crystal	system	functional	remark	core-level Al 2p3/2 binding-energy shift (relative to the substrate's own line) [eV]	initial-state part of the Al 2p3/2 shift (relative to the substrate's own line) [eV]	final-state (screening) part of the Al 2p3/2 shift (relative to the substrate's own line) [eV]
hydroxylated α-Al2O3(0001) slab carrying 15.3 bridging OH groups per square nanometer of surface	Al atom (bonded to 3 F, and to O of the surface) of intact adsorbed AlF3, coverage 0.73 per nm²	r²SCAN ΔSCF on r²SCAN+rVV10 geometries	its lab check passed, but had no case like this	1.98	0.87	1.11